{"compound": "reaction Al(CH3CH(CH2)CH3)2(Cp)* → Al(CH3CH(CH2)CH3)(Cp)* + CH3CH(CH2)CH3* on Al-terminated θ-CuAl2(001)", "method": "harmonic transition-state theory on optB88-vdW//rev-vdW-DF2", "remark": "the same calculation in rev-vdW-DF2 missed its lab check on barriers; a bond is so stretched that an adsorbate may be little more than its pieces", "common logarithm of the rate constant of the back reaction in s⁻¹ per site, at 300 °C and unit coverages": 8.1}
{"compound": "clean (0001) surface of ruthenium", "system": "reaction [C5H14NSi]* + Ta(NMe2)5 → NMe2* + [C5H14NSi]Ta(NMe2)4* (Ta(NMe2)5 = pentakis(dimethylamido)tantalum) at a full inhibitor layer of (dimethylamino)trimethylsilane (bound by SiMe3(NMe2) → SiC5H14N* + ½ H2; 1.9 per nm²), cell footprint 1.57 nm²", "method": "optB88-vdW//r2SCAN+rVV10", "remark": "not checked against measurements; from a constrained structure, not a true saddle", "transition-state energy referenced to the reactants at infinite separation [eV]": 2.42, "transition-state energy relative to the adsorbed state [eV]": 3.24}
{"compound": "gaseous Mn(allyl)2", "method": "PBE0-D3(BJ)", "remark": "a ground state's spin is unsure", "d_min(Mn-C), central atom to ligand [Å]": 1.994, "maximum Mn-C distance between the central atom and its ligands [Å]": 2.152, "IAO net atomic charge on the central manganese atom [e]": 1.07, "net atomic charge of the central manganese atom by Bader partitioning [e]": 1.05}
{"compound": "Si(OEt)4 adsorbed on chlorinated monoclinic HfO2(-111), with 2.3 terminal Cl and 6.9 bridging Cl per nm²", "system": "coverage 0.76 per nm², intact", "method": "ωB97M-V//r2SCAN+rVV10", "remark": "not checked against measurements", "Ead (negative values indicate attraction to the surface) [eV]": -0.83}
{"compound": "Se + Cs system (two neutral atoms in free space)", "system": "most stable electronic state found, E = 0 for the dissociated atoms", "method": "scalar-relativistic Hartree-Fock", "remark": "not checked against measurements", "potential energy of interaction with the atoms 0.7 Å apart [eV]": 929.4, "potential energy of interaction with the atoms 0.8 Å apart [eV]": 567.6, "potential energy of interaction with the atoms 0.9 Å apart [eV]": 358.3, "potential energy of interaction with the atoms 1 Å apart [eV]": 236.5, "potential energy of interaction with the atoms 1.1 Å apart [eV]": 161.4, "potential energy of interaction with the atoms 1.2 Å apart [eV]": 112.0}
{"compound": "clean TiN(100)", "system": "C atom (in C3H8N; bonded to 3 H and N) of the adsorbed product of the step Hf(NEtMe)4 → Hf(NEtMe)3* + NEtMe*, adsorbate coverage of 0.86 per nm²", "method": "RPBE ΔSCF on r2SCAN+rVV10 geometries", "remark": "its lab check passed, but had no case like this; the product may have lower forms; the hole is probably overscreened in this small cell", "C 1s binding energy (referenced to the Fermi level, calibrated to one measured line) [eV]": 286.17}
{"compound": "dimer-reconstructed Si(100)-(2×1) surface with each dimer atom capped by one H", "system": "etch step (*Si)2(*SiH)SiF + F2(g) → (*Si)2SiF2 + *SiHF (F2 breaking the Si-Si dimer bond), simulation cell with a 1.18 nm² cross-section parallel to the surface", "method": "RPBE//r2SCAN+rVV10", "remark": "not checked against measurements", "ΔE from the separated reactants to the product [eV]": -7.16, "reaction energy ΔE = E(product) − E(separated reactants), most favorable site found [eV]": -7.16}
{"compound": "Al(CH3)Cl adsorbed on Al/Rh-terminated RhAl(110)", "method": "RPBE//rev-vdW-DF2", "remark": "the same calculation in rev-vdW-DF2 missed its lab check", "ΔE_form (ref. Al(s), CH4(g), HCl(g), H2(g)) [eV]": -1.48}
{"compound": "β-Si3N4(0001) with 6.0 Si-H and 6.0 NH per nm²", "system": "recoil ejection of NH from the surface, T = 0 K, supercell area 1.50 nm², outward normal recoil of the whole NH species, with its N atom 1.22 Å deeper than the topmost atom and 2 N–Si bonds to the surface", "method": "r2SCAN+rVV10 on r2SCAN geometries", "remark": "not checked against measurements", "energy to remove a neutral NH fragment to infinity without any relaxation [eV]": 7.49}
{"compound": "a-InGaZnO4 (cooling rate 270 K/ps)", "system": "O atom (bonded to 1 In, 1 Ga and 2 Zn; to 2 In and 1 Ga without the defect; 3.25 Å from the defect) at interstitial H (charge -1; as a hydroxyl; nearest metals Zn at 2.4 Å, Ga at 2.4 Å, Ga at 2.8 Å, Ga at 3.4 Å and Ga at 3.6 Å)", "method": "LAK on r2SCAN geometries", "remark": "such values missed their lab check; a learned potential made the glass; metals trap two of the electrons, and in HSE06 such forms are almost never as stable as charge +1; includes a lasting rearrangement of the glass; the sign means little, as η is near 1", "C_Q(¹⁷O) [MHz]": -3.85}
{"compound": "HfO2:Ce in the polar orthorhombic phase at 6.25% cation substitution, the dopants filling adjacent (010) cation planes in turn", "system": "lowest unconstrained ferroelectric switching pathway identified for 32 f.u., Hf30Ce2O64 supercell, zero external stress", "method": "HSE06 on r2SCAN+rVV10 geometries", "calculated energy gap (at the transition state) [eV]": 4.07}
{"compound": "amorphous SiO2 with 4.1 OH/nm²", "system": "reaction MoF6 → MoF5* + F* at a full inhibitor layer of bis(dimethylamino)dimethylsilane (bound by SiMe2(NMe2)2 + H* → SiC4H12N* + C2H7N; 2.1 per nm²), in-plane cell area 1.45 nm², pressure of the gas 10 Pa", "method": "transition-state theory on optB88-vdW//r2SCAN+rVV10", "remark": "not checked against measurements; a product has no bond to the surface, and might desorb; one patch of a glass that a learned potential made; the product can fall back, so it assumes a further step that takes 1 s; the slab has a lower form; with estimated vibrations", "log10 of the net rate per site in s⁻¹ at 250 °C, for this reaction in the absence of competing ones": -11.6, "log10 of the net rate per site in s⁻¹ at 400 °C, for this reaction in the absence of competing ones": -9.1, "log10 of the net rate per site in s⁻¹ at 550 °C, for this reaction in the absence of competing ones": -8.5}
{"compound": "Pd + Hf system (two neutral atoms in free space)", "system": "lowest-energy spin-unrestricted solution found", "method": "scalar-relativistic r2SCAN", "net number of unpaired electrons at 0.9 Å": 2, "net number of unpaired electrons at 1 Å": 2, "net number of unpaired electrons at 1.1 Å": 2, "net number of unpaired electrons at 1.2 Å": 2, "net number of unpaired electrons at 1.3 Å": 2, "net number of unpaired electrons at 1.4 Å": 2}
{"compound": "InP", "space_group": "F-43m, No. 216", "system": "brittle cleavage parallel to the (110) crystallographic plane, indium and phosphorus in the top layer of each fracture surface, split between planes spaced 2.09 Å apart", "method": "r2SCAN", "tensile stress across the cleavage plane when rigidly opened by 0.15 Å [GPa]": 7.16, "tensile stress across the cleavage plane when rigidly opened by 0.3 Å [GPa]": 11.5, "tensile stress across the cleavage plane when rigidly opened by 0.45 Å [GPa]": 13.6, "tensile stress across the cleavage plane when rigidly opened by 0.6 Å [GPa]": 14.4, "tensile stress across the cleavage plane when rigidly opened by 0.64 Å [GPa]": 14.4, "tensile stress across the cleavage plane when rigidly opened by 0.8 Å [GPa]": 14.0}
{"compound": "wurtzite CoO(0001) with 5.7 bridging OH per nm² (a model of native cobalt oxide)", "system": "reaction O-H* + Hf(OiPr)4 → O-Hf(OiPr)3* + iPrOH (Hf(OiPr)4 = tetraisopropoxohafnium), cell footprint 1.40 nm²", "method": "HSE06-D3(BJ)//r2SCAN+rVV10", "remark": "r2SCAN+rVV10 missed its lab check on barriers; includes a rearrangement of the surface", "transition-state energy relative to the adsorbed state [eV]": 0.50}
{"compound": "MnP-type NiSi", "space_group": "Pnma, No. 62", "system": "Ni-vacancy-assisted migration of Ni-site Mn, path: the lowest for long-range travel", "method": "PBEsol", "remark": "a rival form or path lies close; not checked against measurements", "diffusion barrier at -1.5% volume change under isotropic (hydrostatic) strain [eV]": 2.445, "diffusion barrier at +1.5% volume change under isotropic (hydrostatic) strain [eV]": 2.329, "migration energy at -1% strain under uniaxial stress along [100] [eV]": 2.337, "migration energy at +1% strain under uniaxial stress along [100] [eV]": 2.415}
{"compound": "amorphous In-Ga-Zn oxide (In:Ga:Zn = 3:2:1)", "system": "metal atom (of those within 4 Å) whose 1s level changes most at interstitial H (charge +1)", "method": "HSE06 ΔSCF on r2SCAN geometries", "remark": "not checked against measurements; a learned potential made the glass; without the cell's charged background, about 0.2 eV higher per unit of positive charge", "average Ga 2p chemical shift at 4 gallium sites from the mean gallium binding energy in the defect-free film [eV]": 0.12, "minimum Ga 2p core-level shift (CLS) across 4 Ga sites, referenced to the mean Ga binding energy in the defect-free film [eV]": -0.40, "XPS binding-energy shift of Ga 2p from the gallium average in the defect-free film (highest value among 4 sites where the probed atom is Ga) [eV]": 0.38}
{"compound": "molecular O2 trapped interstitially in an amorphous In/Ga/Zn oxide, In:Ga:Zn = 4:1:1", "system": "located by a void, where at net charge 0 it sits as triplet molecular O2, one end forming a 2.33 Å Zn–O bond and the other O free of metal bonds", "method": "HISS", "remark": "a learned potential made the glass; not checked against measurements, and a related check on crystals missed; one site in one model", "effective correlation energy U [eV]": -0.05}
{"compound": "amorphous Al2O3 with 7.2 OH groups/nm²", "system": "Br atom (bonded to Ti; accepting an H bond from O; one of 2 alike) of intact adsorbed TiBr4, adsorbate coverage of 0.90 per nm²", "method": "r2SCAN ΔSCF on r2SCAN+rVV10 geometries", "remark": "not checked against measurements; one small patch, and a learned potential made the glass; the surface is metastable, as it has a lower form; partly dissociated, with a bond stretched by over 18%; a bond of the surface opens", "ΔEB(Br 3d5/2) relative to Ti-bonded Br in TiBr4 gas [eV]": -2.47, "initial-state contribution to the bromine 3d5/2 chemical shift from bromine bonded to titanium in TiBr4 vapour [eV]": -1.57, "final-state term of ΔBE(Br 3d5/2) vs. gas-phase TiBr4 (reference Br bonded to Ti) [eV]": -0.90}
{"compound": "wurtzite ZnO with Mg on 66.7% of the cation sites", "system": "(0001) film at 0% biaxial strain, one quasi-random Mg32Zn16O48 cell, single domain", "method": "PBEsol", "remark": "not checked against measurements", "elastic stiffness constant C11 [GPa]": 193, "elastic stiffness constant C12 [GPa]": 107, "elastic stiffness constant C13 [GPa]": 97, "elastic stiffness constant C33 [GPa]": 157, "elastic stiffness constant C44 [GPa]": 48}
{"compound": "Si–N bond cleavage in Si(NH2)3-NHSi(NH2)3 (silicon nitride cluster model) via acid hydrolysis with aqueous H3O⁺", "system": "3 additional explicit water molecules, 1 M etchant, associative mechanism, second alternative to the lowest pathway found", "method": "PBE0-D3(BJ)/SMD//B3LYP-D4", "remark": "this method missed its lab check; ωB97M-V's Si-N barriers are far below those from measured etch rates", "Gibbs energy of activation at 25 °C taken as the largest increase from the reactants or any preceding minimum [kJ/mol]": 67.5}
{"compound": "substitutional yttrium at the Hf site in the 180° polarization domain wall lying on (110) in Pca2_1 Hf0.5Zr0.5O2", "system": "with the tetragonal pattern reversed and the polar layers in register, cations ordered in planes that alternate along c, charge -1, defect at (0, 0, 0) of the non-polar parent's cell, one defect per 74 Å² of wall, wall moving with oxygen crossing the cation plane", "method": "r2SCAN+rVV10", "remark": "not checked against measurements; depends on the cell's width", "energy barrier for moving the defect-free domain wall over the same wall area [eV]": 0.245}
{"compound": "gas-phase MoOCl3···AlH3 adduct formed prior to ligand exchange to MoH(O)Cl2 and AlH2Cl", "system": "S = 1/2", "method": "ωB97X-D3(BJ)", "S_rel (298 K, 1 bar, separated reactants as zero) [J/(mol K)]": -165.1, "additional inter-reactant Mo–Al bond distance [Å]": 2.76, "Mo-Al Mayer bond order (extra bond between the reactants)": 0.26, "additional inter-reactant O–Al bond distance [Å]": 1.90, "O-Al Mayer bond order (extra bond between the reactants)": 0.59, "sum of Hirshfeld charges on the atoms of the first reactant [e]": -0.02}
{"compound": "amorphous multicomponent oxide with In, Ga and Zn cations in a mole ratio of 1:4:1", "system": "O atom (bonded to 3 Ga at 1.88 to 1.99 Å), pristine, quenched model 1", "method": "r2SCAN", "remark": "such values missed their lab check; a learned potential made the glass", "C_Q(¹⁷O) [MHz]": 4.12, "η (EFG)": 0.17}